DFT results

With HSE06 ΔSCF on r2SCAN+rVV10 geometries, we obtain for a surface Hf atom (bonded to 6 O, and to O of the adsorbate; 4.0 Å below the adsorbate-free surface's top heavy atom) beside intact adsorbed acetylacetone (enol) on amorphous HfO2 with 6.7 F atoms/nm² (surface concentration Γ = 0.84 nm⁻²) (remark: its lab check passed, but had no case like this; one small patch, and a learned potential made the glass; the surface is metastable, as it has a lower form; less sure for a transition metal in a compound) a core-level Hf 4f7/2 binding-energy shift (relative to the substrate's own line) of 0.04 eV.